Computed values

| Crystal | Case | Functional | Remark | C_Q(⁶⁷Zn) [MHz] |
|---|---|---|---|---|
| underdense amorphous InGaZnO4 of density 5.24 g/cm³ | Zn atom (bonded to 4 O at 1.93 to 1.98 Å), pristine, quenched model 8 | HSE06 on r2SCAN geometries | such values missed their lab check; a learned potential made the glass | 22.4 |